Calculated properties

compound; space group; system; functional; quadrupolar coupling constant CQ for nitrogen-14 [MHz]; Voronoi spin population of the atom [electrons]
beta-Si3N4; P63/m; C on N's site next to interstitial O, charge +2, spin 1/2, on the N site with 3 Si at a mean 1.73 Å, about C1 symmetry, nucleus: N with 3 Si at 1.70 to 1.77 Å, 2.87 Å from the atom with the most spin; r2SCAN on HSE06 geometries; -2.12; 0.037